r2SCAN+rVV10 gives β-GaAlO3 an average volume per atom of 10 Å³ per atom.

r2SCAN meta-GGA gives Ba2BiInO6 in R-3, rhombohedral a ρ_calc of 7.61 g/cm3, an energy above the convex hull of competing phases of -34 meV atom⁻¹ and an energy of cohesion of 4.72 eV atom⁻¹.